{"compound": "uncovered (111) face of rhodium", "system": "Sn atom (in C6H18N3Sn; bonded to 3 N, and to Rh of the surface) of reacted Sn(NMe2)4 (split into C6H18N3Sn (on Rh) and C2H6N (on Rh)), areal coverage of 1.01 per square nanometer", "method": "PBEsol ΔSCF on r2SCAN+rVV10 geometries", "remark": "its lab check passed, but had no case like this; its calibration, in a metal, may not carry over; other products may be lower", "Fermi-referenced Sn 3d5/2 XPS binding energy calibrated to a single measured peak [eV]": 485.51}
{"compound": "Si4O5N2 film on the Si(001) substrate", "system": "Si atom (bonded to 2 O at 1.61 Å, 1 N at 1.72 Å and 1 S at 2.12 Å; bonded to the added S; 2.8 Å into the amorphous Si4O5N2 from the interface) at an N dangling bond (backed by two Si) with S in place of the N (charge 0; 4.8 Å into the amorphous Si4O5N2 from the interface) in a stack", "method": "HSE06 ΔSCF", "remark": "atoms' shifts narrowly missed their lab check; one small model of the interface; the frozen core made Si's shifts 12% too large in test molecules; includes this model's interface dipole", "ΔE_B(Si 2p) referenced to the mean E_B inside the Si without the defect [eV]": 3.31}
{"compound": "clean Al0.5Ga0.5N(10-10)", "system": "reaction NH3(g) → NH2* + H* (dissociative adsorption; NH2 goes to the Ga atom and H to the N atom) at two bonded surface atoms (bare Ga and bare N), 1.27 nm² cell", "method": "rev-vdW-DF2//r2SCAN+rVV10", "remark": "r2SCAN+rVV10 missed its lab check on barriers; one random arrangement of the alloy; the adsorbed state is at another site", "activation energy from the adsorbed state [eV]": 1.15}
{"compound": "Ga in place of one Al atom 1.1 Å below the Al-terminated Al3Ta(110) surface", "method": "r2SCAN+rVV10 on rescaled rev-vdW-DF2 geometries", "remark": "the same calculation in rev-vdW-DF2 missed its lab check on pure metals", "E_subst for Ga replacing Al, with μ(Ga) = E(GaH3, gas) − (3/2)E(H2, gas) and μ(Al) = E(solid Al) per atom [eV]": -1.49, "segregation energy relative to the equivalent site 4.0 Å below the surface (negative if this site is favored) [eV]": 0.01}